{"compound": "ZrTiFeAl3", "space_group": "R3m, no. 160", "method": "EAM (force field)", "remark": "doubtful: it relaxed to a cell whose proportions differ from the given one's by over 8%", "elastic constant C44 [GPa]": 36.10, "isotropic Poisson ratio (VRH)": 0.343, "polycrystalline longitudinal sound velocity [km s⁻¹]": 6.029, "polycrystalline shear wave velocity [km s⁻¹]": 2.950, "θ_D^el [K]": 388.0}
{"compound": "Ta2Zr3VN6", "space_group": "P-6m2, no. 187", "method": "PET-OMat-S (machine-learned potential)", "elastic constant C44 [GPa]": 68.47, "isotropic Poisson ratio (VRH)": 0.315, "polycrystalline longitudinal sound velocity [km s⁻¹]": 6.644, "polycrystalline shear wave velocity [km s⁻¹]": 3.450, "θ_D^el [K]": 515.9}
{"compound": "CdCoS2", "space_group": "P-4m2, no. 115", "method": "rVV10", "remark": "not the ground state", "elastic constant C44 [GPa]": 7.32, "highest spin moment of any atom [Bohr magnetons]": 2.383, "isotropic Poisson ratio (VRH)": 0.359}
{"compound": "LaLuO3", "space_group": "P-6m2", "method": "SevenNet-l3i5 (machine-learned potential)", "elastic constant C44 [GPa]": 25.09, "isotropic Poisson ratio (VRH)": 0.342, "polycrystalline longitudinal sound velocity [km s⁻¹]": 4.968, "polycrystalline shear wave velocity [km s⁻¹]": 2.434, "θ_D^el [K]": 300.5}